{"compound": "Pb₃(B₃O₇)(NO₃)", "space_group": "Pnma", "system": "on the r2SCAN structure", "method": "LAK", "calculated electronic band gap [eV]": 3.50}